Computed values

AuCuGaAl (space group F-43m); r2SCAN meta-GGA; volumetric mass density 9.882 g cm⁻³; average nearest-neighbor distance 2.691 Å; a 6.215 Å; average Au-site bond length (8 nearest neighbors) 2.691 Å
HfAlNbN₃ (space group P-3m1), P-3m1 ordered phase, 33% dissimilar pairs; HSE06 hybrid DFT (remark: doubtful: it includes the strain energy of another functional's geometry); energy difference ΔE with respect to the P3m1 ordered configuration 26.16 meV atom⁻¹
Ti₃Mo₄ (space group I4/mmm); r²SCAN+D3(BJ)-ATM+SOC; mean density of states in a window of roughly ±0.2 eV centred on EF 0.997 states/eV per atom
Nb₉AsO₂₅ (space group P4/n), ε_[110] = -1.5%, uniaxial; HSEsol; calculated energy gap 3.71 eV